1. HfNiRhZn [I$\bar{4}$m2], zirconium atom occupying a hafnium lattice site (ZrHf), 1/8 substitution: PBEsol substitution energy E$_{sub}$ 0.12 eV
2. Br$_5$SbSr$_4$ [C2/m], (010) facet, film thickness 9.2 Å: HSE06 mean nearest-neighbour distance 3.042 Å, z$_{max}$ − z$_{min}$ of the slab's atomic positions 7.735 Å, separation of the closest pair of atoms 2.942 Å